Cu3Co3S8 in R-3m by DFT (r2SCAN) → phonon-limited resistivity at 300 K along the most conductive direction (r2SCAN) 58.65 μΩ·cm, r2SCAN electrical resistivity anisotropy ratio (max/min) 1.41, phonon contribution to the resistivity at 77 K (Ziman formula, r2SCAN meta-GGA) 8.67 μΩ·cm, phonon-limited (1/ρ)(dρ/dT) at T = 300 K 0.388 % per K, Drude momentum relaxation time at T = 300 K calculated with r²SCAN 11.3 fs, ħω_p (r²SCAN) 2.44 eV
CoBe2Ge in Fm-3m by DFT (r2SCAN) → cell volume per atom 9.9 Å3/atom
LuInO3(0001) in R-3 by DFT (r2SCAN) → E_surf 1.36 J m-2
CaPbCu2SnTe4(110) in F222 by r2SCAN+rVV10 → E_surf 0.52 J m-2
Ba2GaPaO6 in Fm-3m, temperature: 300 by Boltzmann equation in PET-MAD, on a structure that the potential relaxed and DFT didn't → direction-averaged lattice thermal conductivity at 300 K from the phonon BTE with a machine-learning interatomic potential 5.36 W m⁻¹ K⁻¹, largest principal value of the lattice thermal conductivity tensor at 300 K (machine learning interatomic potential, phonon BTE) 5.36 W m⁻¹ K⁻¹, smallest principal value of the MLIP-based BTE lattice thermal conductivity tensor at 300 K 5.36 W m⁻¹ K⁻¹, κ_L anisotropy (max/min) at 300 K from the phonon BTE with an ML potential 1.00, average isotopically pure lattice thermal conductivity at 300 K (BTE, machine-learning potential) 5.37 W m⁻¹ K⁻¹, mean relative phonon linewidth at 300 K (BTE, machine-learning potential) 2.41 %
Ti(SeO3)2 in P2_1/c by r2SCAN+rVV10 → K_0 30 GPa
Na4Mg2CrSiO8 in P1 by r2SCAN+U (remark: the magnetic order is undecided) → maximum atomic magnetic moment μ_max 1.53 μ_B, μ_0M 0.11 T, energy gain of the FM state over the most stable alternative spin configuration 0.0 meV per magnetic atom
KNbSe2 in P63/mmc, (0001) surface by r2SCAN+rVV10 (remark: may be polar) → E_surf 1.12 J m-2
Mg3TiNi2 in Fd-3m by DFT (r2SCAN) → cell volume per atom 16.1 Å3/atom
Sr3Ag8TiNb3O13 in P4/n by r2SCAN+rVV10, for the best-conducting or the mean polarisation → lowest plasmon energy for the electric field along the most conductive direction or averaged over directions 2.14 eV
Sc4ZrAu5(111) in P4/m by DFT (r2SCAN) → E_surf 1.43 J m-2
BeO in F-43m by evGW0 from r2SCAN → evGW0 direct band gap 11.47 eV [observed: BeO (P63mc): band gap = 10.6 eV]
Hf5ON4(001) in I4/m by DFT (r2SCAN) → work function 2.29 eV
BePd2S3 in I-4m2 by DFT (r2SCAN) → cell volume per atom 17.4 Å3/atom
TlAg3In2S6(011) in C222 by r2SCAN+rVV10 → E_surf 0.53 J m-2
Mg3WO6 in P21/c by r2SCAN+U → cell volume per atom 9.9 Å3/atom
CaLaCo2H6(211) in Fm-3m by DFT (r2SCAN) → E_surf 0.78 J m-2
ScMo2C2H in Immm by DFT (PBEsol) → K_0 218 GPa
Ac3Os in C2/m by r2SCAN with the coupling to phonons → r2SCAN Sommerfeld coefficient 14.70 mJ/(mol K²)
KAu2Tl in Pmma by DFT (r2SCAN) → cell volume per atom 26.6 Å3/atom
In2TeSe4 in I4/m by Boltzmann equation in r2SCAN+rVV10 → fraction of the phonon thermal conductivity carried by interband tunneling at 300 K (r2SCAN BTE) 2.39 %, ratio of maximum to minimum directional lattice thermal conductivity at 300 K from the Boltzmann transport equation with the r2SCAN functional 1.35, smallest principal value of the lattice thermal conductivity tensor at 300 K from the Boltzmann transport equation with r²SCAN 2.93 W m⁻¹ K⁻¹, mean relative phonon linewidth at 300 K (BTE, r2SCAN) 1.90 %, mean phonon thermal conductivity κ_ph at 300 K calculated using r2SCAN with van der Waals corrections 3.3 W m⁻¹ K⁻¹
Ba2Fe2GeO7 in P2_1 by r2SCAN+U → enthalpy of formation -2.35 eV/atom
NbVO3F in Cc by r2SCAN+U → mass density 4.93 g/cm³, energy relative to competing phases 10 meV per atom
Sc6MoO12 in R-3 by DFT (r2SCAN) → net spin moment 0.00 μB per atom